Simulation summary

## AuTl2 (I4/mcm)
r2SCAN results
closest Au–Au contact distance: 2.85 Å
Au–Tl nearest-neighbor distance: 3.12 Å

## RbPb$_2$F$_7$ (Cmmm)
r2SCAN results
Pb–F nearest-neighbor distance: 2.23 Å
Rb–F nearest-neighbor distance: 3.08 Å

## Zr$_4$NiIr (I422)
r2SCAN results
Ni–Ir nearest-neighbor distance: 2.72 Å
Zr–Ir nearest-neighbor distance: 2.78 Å

## Ca$_{10}$V$_3$O$_{12}$(PO$_4$)$_3$F$_2$ (P$\bar{6}$)
r2SCAN results
P–O nearest-neighbor distance: 1.53 Å
V–O nearest-neighbor distance: 1.69 Å
Ca–F nearest-neighbor distance: 2.30 Å
Ca–O nearest-neighbor distance: 2.31 Å

## MgAu$_8$In$_2$ (C2/m)
r2SCAN results
Au–In nearest-neighbor distance: 2.84 Å
Mg–Au nearest-neighbor distance: 2.85 Å
closest Au–Au contact distance: 2.86 Å

## YZnIn (P6$_3$mc)
r2SCAN results
Zn–In nearest-neighbor distance: 2.74 Å
Y–Zn nearest-neighbor distance: 3.02 Å

## Cs$_3$ICl$_2$ (P$\bar{3}$m1)
r2SCAN+rVV10 results
Cs–Cl nearest-neighbor distance: 3.48 Å
Cs–I nearest-neighbor distance: 3.79 Å

## Mg5Pd4Sn (P4/mmm)
r2SCAN results
Mg–Pd nearest-neighbor distance: 2.72 Å
closest Sn–Sn contact distance: 3.13 Å